First-principles data

We ran HSE06 on a cobalt atom occupying a silicon lattice site in 3C-silicon carbide (lowest-energy structure taken separately for each charge) (remark: it may have changed its form; not checked against measurements) and found that its ε(+1/0) − E_VBM for the lowest-energy orientation under [110] uniaxial stress at +1% strain is 0.865 eV.